Simulation summary

Calculations on electrons in Rb2PbCr2O8 (R-3m) with r2SCAN with spin–orbit coupling yield a thermoelectric power (TEP) at 600 K with doping of 1e+18 per cubic centimetre of -672 μV K⁻¹, a thermoelectric power (TEP) at 600 K with doping of 1e+19 per cubic centimetre of -474 μV K⁻¹, a thermoelectric power (TEP) at 600 K with doping of 1e+20 per cubic centimetre of -276 μV K⁻¹ and a thermoelectric power (TEP) at 600 K with doping of 1e+21 per cubic centimetre of -94 μV K⁻¹.
Calculations on electrons in Hg3BeSe4 (I-42m) with r2SCAN with spin–orbit coupling (remark: The undoped crystal's own electrons and holes change the coefficient by 10 μV/K or more up to 10¹⁸ per cm³ at 600 K and up to 10¹⁸ at 900 K, and the second set's often at heavier doping and lower temperature too. Those values hang on the gap, and on giving electrons and holes the same relaxation time. r2SCAN usually makes a gap too narrow. HSE06 gives these bands a gap of 0.71 eV) yield a thermoelectric power (TEP) at 600 K with doping of 1e+18 per cubic centimetre of -185 μV K⁻¹ and a thermoelectric power (TEP) at 600 K with doping of 1e+19 per cubic centimetre of -88 μV K⁻¹.
Calculations on holes in monoclinic BaIn<sub>2</sub>P<sub>2</sub> (No. 11) with r2SCAN with spin–orbit coupling (remark: The undoped crystal's own electrons and holes change the coefficient by 10 μV/K or more up to 10¹⁹ per cm³ at 900 K, and the second set's often at heavier doping and lower temperature too. Those values hang on the gap, and on giving electrons and holes the same relaxation time. r2SCAN usually makes a gap too narrow. HSE06 gives these bands a gap of 0.96 eV) yield a thermoelectric power (TEP) at 600 K with doping of 1e+18 per cubic centimetre of 563 μV K⁻¹, a thermoelectric power (TEP) at 600 K with doping of 1e+19 per cubic centimetre of 373 μV K⁻¹, a thermoelectric power (TEP) at 600 K with doping of 1e+20 per cubic centimetre of 188 μV K⁻¹ and a thermoelectric power (TEP) at 600 K with doping of 1e+21 per cubic centimetre of 46 μV K⁻¹.
With HSE06 with spin–orbit coupling, we obtain for electrons in H-LaBO3 (P21/m) a thermoelectric power (TEP) at 600 K with doping of 1e+18 per cubic centimetre of -704 μV K⁻¹, a thermoelectric power (TEP) at 600 K with doping of 1e+19 per cubic centimetre of -505 μV K⁻¹, a thermoelectric power (TEP) at 600 K with doping of 1e+20 per cubic centimetre of -308 μV K⁻¹ and a thermoelectric power (TEP) at 600 K with doping of 1e+21 per cubic centimetre of -120 μV K⁻¹.
Calculations on holes in Ba6Hf5S16 (I4/mmm) with HSE06 with spin–orbit coupling yield a thermoelectric power (TEP) at 600 K with doping of 1e+18 per cubic centimetre of 704 μV K⁻¹, a thermoelectric power (TEP) at 600 K with doping of 1e+19 per cubic centimetre of 506 μV K⁻¹, a thermoelectric power (TEP) at 600 K with doping of 1e+20 per cubic centimetre of 309 μV K⁻¹ and a thermoelectric power (TEP) at 600 K with doping of 1e+21 per cubic centimetre of 114 μV K⁻¹.
Calculations on electrons in Cs2ZrCl6 (Fm-3m) with r2SCAN with spin–orbit coupling yield a thermoelectric power (TEP) at 600 K with doping of 1e+18 per cubic centimetre of -791 μV K⁻¹, a thermoelectric power (TEP) at 600 K with doping of 1e+19 per cubic centimetre of -593 μV K⁻¹, a thermoelectric power (TEP) at 600 K with doping of 1e+20 per cubic centimetre of -394 μV K⁻¹ and a thermoelectric power (TEP) at 600 K with doping of 1e+21 per cubic centimetre of -195 μV K⁻¹.
With HSE06 with spin–orbit coupling, we obtain for holes in Cu2WS4 (P-42m) a thermoelectric power (TEP) at 600 K with doping of 1e+18 per cubic centimetre of 706 μV K⁻¹, a thermoelectric power (TEP) at 600 K with doping of 1e+19 per cubic centimetre of 508 μV K⁻¹, a thermoelectric power (TEP) at 600 K with doping of 1e+20 per cubic centimetre of 314 μV K⁻¹ and a thermoelectric power (TEP) at 600 K with doping of 1e+21 per cubic centimetre of 142 μV K⁻¹.
With HSE06 with spin–orbit coupling, we obtain for holes in hexagonal silver fluoride (AgF) (No. 194) a thermoelectric power (TEP) at 600 K with doping of 1e+18 per cubic centimetre of 833 μV K⁻¹, a thermoelectric power (TEP) at 600 K with doping of 1e+19 per cubic centimetre of 634 μV K⁻¹, a thermoelectric power (TEP) at 600 K with doping of 1e+20 per cubic centimetre of 436 μV K⁻¹ and a thermoelectric power (TEP) at 600 K with doping of 1e+21 per cubic centimetre of 241 μV K⁻¹.
With HSE06 with spin–orbit coupling, we obtain for conduction electrons in orthorhombic ZnSn<sub>2</sub>O<sub>5</sub> (No. 63) a thermoelectric power (TEP) at 600 K with doping of 1e+18 per cubic centimetre of -412 μV K⁻¹, a thermoelectric power (TEP) at 600 K with doping of 1e+19 per cubic centimetre of -221 μV K⁻¹ and a thermoelectric power (TEP) at 600 K with doping of 1e+20 per cubic centimetre of -74 μV K⁻¹.
Calculations on conduction electrons in orthorhombic barium carbonate (BaCO<sub>3</sub>) (No. 59) with HSE06 with spin–orbit coupling yield a thermoelectric power (TEP) at 600 K with doping of 1e+18 per cubic centimetre of -827 μV K⁻¹, a thermoelectric power (TEP) at 600 K with doping of 1e+19 per cubic centimetre of -629 μV K⁻¹, a thermoelectric power (TEP) at 600 K with doping of 1e+20 per cubic centimetre of -430 μV K⁻¹ and a thermoelectric power (TEP) at 600 K with doping of 1e+21 per cubic centimetre of -235 μV K⁻¹.
Calculations on conduction electrons in monoclinic Ag<sub>2</sub>GeTe<sub>3</sub> (No. 9) with HSE06 with spin–orbit coupling yield a thermoelectric power (TEP) at 600 K with doping of 1e+18 per cubic centimetre of -245 μV K⁻¹, a thermoelectric power (TEP) at 600 K with doping of 1e+19 per cubic centimetre of -164 μV K⁻¹ and a thermoelectric power (TEP) at 600 K with doping of 1e+20 per cubic centimetre of -130 μV K⁻¹.
Calculations on electrons in WSe2 (P63mc) with r2SCAN with spin–orbit coupling (remark: The undoped crystal's own electrons and holes change the coefficient by 10 μV/K or more up to 10¹⁸ per cm³ at 900 K, and the second set's often at heavier doping and lower temperature too. Those values hang on the gap, and on giving electrons and holes the same relaxation time. r2SCAN usually makes a gap too narrow. HSE06 gives these bands a gap of 1.46 eV) yield a thermoelectric power (TEP) at 600 K with doping of 1e+18 per cubic centimetre of -674 μV K⁻¹, a thermoelectric power (TEP) at 600 K with doping of 1e+19 per cubic centimetre of -476 μV K⁻¹, a thermoelectric power (TEP) at 600 K with doping of 1e+20 per cubic centimetre of -284 μV K⁻¹ and a thermoelectric power (TEP) at 600 K with doping of 1e+21 per cubic centimetre of -129 μV K⁻¹.
Calculations on holes in trigonal Bi<sub>2</sub>Ge<sub>2</sub>Se<sub>5</sub> (No. 164) with r2SCAN with spin–orbit coupling (remark: The undoped crystal's own electrons and holes change the coefficient by 10 μV/K or more up to 10¹⁹ per cm³ at 600 K and up to 10²⁰ at 900 K, and the second set's often at heavier doping and lower temperature too. Those values hang on the gap, and on giving electrons and holes the same relaxation time. r2SCAN usually makes a gap too narrow. HSE06 gives these bands a gap of 0.39 eV) yield a thermoelectric power (TEP) at 600 K with doping of 1e+18 per cubic centimetre of 159 μV K⁻¹, a thermoelectric power (TEP) at 600 K with doping of 1e+19 per cubic centimetre of 374 μV K⁻¹, a thermoelectric power (TEP) at 600 K with doping of 1e+20 per cubic centimetre of 256 μV K⁻¹ and a thermoelectric power (TEP) at 600 K with doping of 1e+21 per cubic centimetre of 107 μV K⁻¹.
Calculations on conduction electrons in tetragonal BaAg<sub>2</sub>GeS<sub>4</sub> (No. 121) with HSE06 with spin–orbit coupling yield a thermoelectric power (TEP) at 600 K with doping of 1e+18 per cubic centimetre of -401 μV K⁻¹, a thermoelectric power (TEP) at 600 K with doping of 1e+19 per cubic centimetre of -211 μV K⁻¹ and a thermoelectric power (TEP) at 600 K with doping of 1e+20 per cubic centimetre of -72 μV K⁻¹.
With HSE06 with spin–orbit coupling, we obtain for holes in monoclinic SrBi<sub>2</sub>F<sub>8</sub> (No. 12) a thermoelectric power (TEP) at 600 K with doping of 1e+18 per cubic centimetre of 711 μV K⁻¹, a thermoelectric power (TEP) at 600 K with doping of 1e+19 per cubic centimetre of 512 μV K⁻¹, a thermoelectric power (TEP) at 600 K with doping of 1e+20 per cubic centimetre of 316 μV K⁻¹ and a thermoelectric power (TEP) at 600 K with doping of 1e+21 per cubic centimetre of 130 μV K⁻¹.
Calculations on conduction electrons in orthorhombic PbZrS<sub>3</sub> (No. 62) with HSE06 with spin–orbit coupling yield a thermoelectric power (TEP) at 600 K with doping of 1e+18 per cubic centimetre of -688 μV K⁻¹, a thermoelectric power (TEP) at 600 K with doping of 1e+19 per cubic centimetre of -490 μV K⁻¹, a thermoelectric power (TEP) at 600 K with doping of 1e+20 per cubic centimetre of -293 μV K⁻¹ and a thermoelectric power (TEP) at 600 K with doping of 1e+21 per cubic centimetre of -102 μV K⁻¹.
Calculations on holes in monoclinic titanium niobium oxide (TiNb<sub>2</sub>O<sub>7</sub>) (No. 8) with r2SCAN with spin–orbit coupling (remark: The holes are so heavy that they may hop rather than move in bands, which the calculation assumes) yield a thermoelectric power (TEP) at 600 K with doping of 1e+18 per cubic centimetre of 825 μV K⁻¹, a thermoelectric power (TEP) at 600 K with doping of 1e+19 per cubic centimetre of 627 μV K⁻¹, a thermoelectric power (TEP) at 600 K with doping of 1e+20 per cubic centimetre of 428 μV K⁻¹ and a thermoelectric power (TEP) at 600 K with doping of 1e+21 per cubic centimetre of 224 μV K⁻¹.
Calculations on holes in tetragonal barium carbide (No. 139) with r2SCAN with spin–orbit coupling yield a thermoelectric power (TEP) at 600 K with doping of 1e+18 per cubic centimetre of 856 μV K⁻¹, a thermoelectric power (TEP) at 600 K with doping of 1e+19 per cubic centimetre of 658 μV K⁻¹, a thermoelectric power (TEP) at 600 K with doping of 1e+20 per cubic centimetre of 459 μV K⁻¹ and a thermoelectric power (TEP) at 600 K with doping of 1e+21 per cubic centimetre of 258 μV K⁻¹.
With HSE06 with spin–orbit coupling, we obtain for conduction electrons in orthorhombic MgP<sub>2</sub> (No. 64) a thermoelectric power (TEP) at 600 K with doping of 1e+18 per cubic centimetre of -397 μV K⁻¹, a thermoelectric power (TEP) at 600 K with doping of 1e+19 per cubic centimetre of -214 μV K⁻¹ and a thermoelectric power (TEP) at 600 K with doping of 1e+20 per cubic centimetre of -112 μV K⁻¹.
Calculations on electrons in TbS2 (P21/c) with r2SCAN with spin–orbit coupling (remark: The undoped crystal's own electrons and holes change the coefficient by 10 μV/K or more up to 10¹⁸ per cm³ at 600 K and up to 10¹⁹ at 900 K, and the second set's often at heavier doping and lower temperature too. Those values hang on the gap, and on giving electrons and holes the same relaxation time. r2SCAN usually makes a gap too narrow. In the DFT code and without spin-orbit coupling, HSE06 gives these bands a gap of 1.06 eV) yield a thermoelectric power (TEP) at 600 K with doping of 1e+18 per cubic centimetre of -440 μV K⁻¹, a thermoelectric power (TEP) at 600 K with doping of 1e+19 per cubic centimetre of -265 μV K⁻¹ and a thermoelectric power (TEP) at 600 K with doping of 1e+20 per cubic centimetre of -101 μV K⁻¹.
Calculations on conduction electrons in rhombohedral lithium molybdate (Li<sub>2</sub>MoO<sub>4</sub>) (No. 148) with HSE06 with spin–orbit coupling (remark: The electrons are so heavy that they may hop rather than move in bands, which the calculation assumes) yield a thermoelectric power (TEP) at 600 K with doping of 1e+18 per cubic centimetre of -844 μV K⁻¹, a thermoelectric power (TEP) at 600 K with doping of 1e+19 per cubic centimetre of -646 μV K⁻¹, a thermoelectric power (TEP) at 600 K with doping of 1e+20 per cubic centimetre of -448 μV K⁻¹ and a thermoelectric power (TEP) at 600 K with doping of 1e+21 per cubic centimetre of -252 μV K⁻¹.
Calculations on conduction electrons in tetragonal SrGaAlS<sub>4</sub> (No. 125) with HSE06 with spin–orbit coupling yield a thermoelectric power (TEP) at 600 K with doping of 1e+18 per cubic centimetre of -470 μV K⁻¹, a thermoelectric power (TEP) at 600 K with doping of 1e+19 per cubic centimetre of -276 μV K⁻¹ and a thermoelectric power (TEP) at 600 K with doping of 1e+20 per cubic centimetre of -111 μV K⁻¹.
With r2SCAN with spin–orbit coupling, we obtain for holes in tetragonal La<sub>2</sub>Cu<sub>2</sub>O<sub>2</sub>TeSe (No. 99) a thermoelectric power (TEP) at 600 K with doping of 1e+18 per cubic centimetre of 580 μV K⁻¹, a thermoelectric power (TEP) at 600 K with doping of 1e+19 per cubic centimetre of 384 μV K⁻¹, a thermoelectric power (TEP) at 600 K with doping of 1e+20 per cubic centimetre of 205 μV K⁻¹ and a thermoelectric power (TEP) at 600 K with doping of 1e+21 per cubic centimetre of 87 μV K⁻¹.
Calculations on electrons in CaSn5Te6 (C2/m) with HSE06 with spin–orbit coupling yield a thermoelectric power (TEP) at 600 K with doping of 1e+18 per cubic centimetre of -507 μV K⁻¹, a thermoelectric power (TEP) at 600 K with doping of 1e+19 per cubic centimetre of -336 μV K⁻¹, a thermoelectric power (TEP) at 600 K with doping of 1e+20 per cubic centimetre of -192 μV K⁻¹ and a thermoelectric power (TEP) at 600 K with doping of 1e+21 per cubic centimetre of -70 μV K⁻¹.